| Formula | System | Functional | Remark | Site-projected moment of Cs (Hirshfeld scheme) [Bohr magnetons] | Total spin moment M_tot [Bohr magnetons] |
|---|---|---|---|---|---|
| single-atom Cs on a free-standing graphene monolayer with a 4-atom vacancy (central C + 3 first neighbours) | at the transition state for passing through | r²SCAN+rVV10 | the spin state depends on the k-mesh | 0.00 | 0 |